Calculated properties

1. Sn3Si4Ge7 in #44, neutral Ge-on-Si antisite defect (site 1 of 4), supercell size: 28 atoms, reference: pure elements: PBEsol formation enthalpy -0.1 eV
2. Zn3MgTe4 in #156: HSE06 lattice constant a 4.387 Å, lattice parameter c 14.49 Å, calculated density 5.027 g/cm^3, average nearest-neighbor distance 2.678 Å, separation of the closest pair of atoms 2.664 Å
3. Ba2CaAu in P4mm, Sr substituting for Ba (9-fold site), 1 in 16: HSE06 average DOS within approximately ±0.4 eV of the Fermi level 0.837 states/eV per atom
4. IrBa6O2 (0 1 0) surface in #12, thickness t = 6.5 Å: r²SCAN electron work function 2.1 eV